We ran GGA-PBEsol on Y3Sc2InN6 in P3m1 and found that its bulk modulus is 183 GPa.
We ran GGA-PBEsol on PbPt2Ti2Si in P-4m2 and found that its bulk modulus is 157 GPa.
When Zn3NbMg2 in P4/mmm is calculated with MACE-MPA-0 (machine-learned potential) (remark: doubtful: it relaxed to a cell whose proportions differ from the given one's by over 8%), the bulk modulus is 70 GPa.
We ran PET-MAD-S 1.6 (machine-learned potential) on BiLi3Se3S in Cm and found that its bulk modulus is 27 GPa.
We ran GGA-PBEsol on Zn4SSeTe2 in P-42m and found that its bulk modulus is 59 GPa.
We ran MACE-MPA-0+D3(BJ) (machine-learned potential) on Zn3BeS4 in P-43m and found that its bulk modulus is 86 GPa.
We ran GGA-PBEsol on InCdAgS3 in Cm and found that its bulk modulus is 62 GPa.
When Sn4Al2O11 in P-1 is calculated with r²SCAN+D3(BJ), the bulk modulus is 157 GPa.
We ran SOGGA on GaInAlAsP2 in C222_1 and found that its bulk modulus is 76 GPa.
We ran PET-OMat-S (machine-learned potential) on CuRh2Sc in P4/mmm and found that its bulk modulus is 152 GPa.
We ran GGA-PBEsol on B2PN in P-4m2 and found that its bulk modulus is 232 GPa.
We ran GGA-PBEsol on Ag2Tl2Rb3CsTe4 in Pm and found that its bulk modulus is 19 GPa.
We ran MACE-MPA-0 (machine-learned potential) on Sc4Sr3O9 in R3 and found that its bulk modulus is 121 GPa.
When Ca3GeN3 in R-3 is calculated with PET-MAD-S 1.6 (machine-learned potential), the bulk modulus is 84 GPa.
When AlGa5InSb7 in R3m is calculated with GGA-PBEsol, the bulk modulus is 50 GPa.
When LaMg4 in I4/m is calculated with PET-MAD-S 1.6 (machine-learned potential), the bulk modulus is 35 GPa.
We ran PET-OMat-S (machine-learned potential) on MgHfFe4 in F-43m and found that its bulk modulus is 108 GPa.
We ran EAM (force field) on NiCuCo2Zr8 in P422 and found that its bulk modulus is 124 GPa.
We ran HSE on Ag2CuGd3O6 in C2/m and found that its bulk modulus is 112 GPa.
We ran optB88-vdW on Sn2GeS2Se4 in P3m1 and found that its bulk modulus is 34 GPa.
When Ta2VC3 in P4/mmm is calculated with GGA-PBEsol, the bulk modulus is 331 GPa.
We ran r²SCAN on Ir4YCa in F-43m and found that its bulk modulus is 198 GPa.
When ZnMg3Ba2 in R-3m is calculated with SevenNet-0 (machine-learned potential), the bulk modulus is 21 GPa.
When Hg2GeTe4 in I-4 is calculated with GGA-PBEsol, the bulk modulus is 32 GPa.